First-principles data

Task: estimate the MACE-MPA-0 (machine-learned potential) result for trigonal NiAl₅ (P3̄m1).
Answer: energy of formation -0.15 eV per atom

Q: What does r2SCAN+D4 give for Rb2Cd2OSe2 (C2/m) (remark: doubtful: it includes the strain energy of another functional's geometry)?
A: The energy of formation is -1.18 eV per atom.

Task: estimate the DFT-r2SCAN result for tetragonal Rh₂ZnGe (P4/mmm).
Answer: energy of formation -0.49 eV per atom

Q: What does PET-OMat-S (machine-learned potential) give for orthorhombic Sc₂Cu₄Al₅Ga (Cmmm)?
A: The energy of formation is -0.33 eV per atom.

Task: estimate the PET-OMAD-S (machine-learned potential) result for Al3Ga3P5As (P1).
Answer: energy of formation -0.46 eV per atom

Task: estimate the DFT-PBEsol result for orthorhombic Sr₃Zn₁₁ (Immm).
Answer: energy of formation -0.19 eV per atom

Task: estimate the GAM result for a nanosheet of monoclinic InSbSe (Pm) (1-layer) (remark: doubtful: it includes the strain energy of another functional's geometry).
Answer: energy of formation -0.21 eV per atom

Q: What does SevenNet-l3i5 (machine-learned potential) give for cubic Ba₂LaRuO₆ (Fm3̄m) (remark: not the ground state)?
A: The energy of formation is -2.37 eV per atom.

Q: What does DFT-r2SCAN give for Sn2PbCdS4 (P4/mmm)?
A: The energy of formation is -0.51 eV per atom.

Task: estimate the DFT-PBEsol result for orthorhombic Zr₅TiGa₂C₂ (Amm2).
Answer: energy of formation -0.72 eV per atom

Task: estimate the DFT-r2SCAN result for MgSnZn2O4 (Cm).
Answer: energy of formation -1.71 eV per atom

Q: What does DFT (LDA) give for tetragonal Ti₂Nb₃N₅ (I4/mmm) (remark: doubtful: it includes the strain energy of another functional's geometry)?
A: The energy of formation is -1.94 eV per atom.

Task: estimate the PET-MAD-S 1.6 (machine-learned potential) result for monoclinic Y₅ScSiSe₃S₂ (Cm).
Answer: energy of formation -1.96 eV per atom

Q: What does MS2 give for rock-salt SrS (Fm3̄m) (remark: doubtful: it includes the strain energy of another functional's geometry)?
A: The energy of formation is -2.36 eV per atom.
Measurements on it find a formation enthalpy of -468.6 kJ/mol.

Q: What does PET-MAD-S 1.6 (machine-learned potential) give for rhombohedral CaMgAu₂ (R3̄m)?
A: The energy of formation is -0.70 eV per atom.

Q: What does rev-vdW-DF2 give for monoclinic AlGa₂S₃ (Cm)?
A: The energy of formation is -0.81 eV per atom.

Q: What does vdW-DF3-opt2 give for hexagonal BaIr (P6₃/mmc) (remark: doubtful: it includes the strain energy of another functional's geometry)?
A: The energy of formation is -0.20 eV per atom.

Task: estimate the TM result for NbNiSi (Pnma) (remark: doubtful: it includes the strain energy of another functional's geometry).
Answer: energy of formation -0.84 eV per atom

Q: What does MACE-MPA-0 (machine-learned potential) give for Ti6Zn7 (R-3m)?
A: The energy of formation is -0.16 eV per atom.

Q: What does DFT (LDA) give for monoclinic CdHgZn₂Te₂Se₂ (Pm)?
A: The energy of formation is -0.38 eV per atom.

Task: estimate the PET-OMat-S (machine-learned potential) result for La3Cu4In4 (I-43m).
Answer: energy of formation -0.29 eV per atom

Q: What does WC give for trigonal Hf₆ZrNbN₈ (P3m1) (remark: doubtful: it includes the strain energy of another functional's geometry)?
A: The energy of formation is -1.82 eV per atom.

Task: estimate the r2SCAN+SOC result for orthorhombic AuAg₂ (Immm) (remark: doubtful: it includes the strain energy of another functional's geometry).
Answer: energy of formation -0.06 eV per atom

Q: What does MS-B86bl give for tetragonal CaZr₄Zn₅ (P4/mmm) (remark: doubtful: it includes the strain energy of another functional's geometry)?
A: The energy of formation is -0.26 eV per atom.

Task: estimate the DFT-r2SCAN result for cubic HfAuCuIn (F4̄3m).
Answer: energy of formation -0.30 eV per atom

Q: What does DFT-HSE06 give for rhombohedral RbLi₂BiCl₆ (R3̄)?
A: The energy of formation is -1.63 eV per atom.

Q: What does DFT-r2SCAN give for tetragonal Sc₄Co₃RuC₈ (I4̄2m)?
A: The energy of formation is -0.36 eV per atom.

Q: What does DFT-r2SCAN give for monoclinic Ti₂Ni₃PdSi₂Ge₂ (C2)?
A: The energy of formation is -0.49 eV per atom.

Task: estimate the PET-OMat-S (machine-learned potential) result for rhombohedral HgZn₃SeTe₃ (R3m).
Answer: energy of formation -0.41 eV per atom

Q: What does r2SCAN+rVV10 give for half-Heusler NaCdAs?
A: The energy of formation is -0.46 eV per atom.

Q: What does PET-OMat-S (machine-learned potential) give for trigonal Cr₂Nb₂C₃Si (P3m1)?
A: The energy of formation is -0.20 eV per atom.

Q: What does DFT-r2SCAN give for trigonal PdAuSb₂ (P3̄m1)?
A: The energy of formation is -0.23 eV per atom.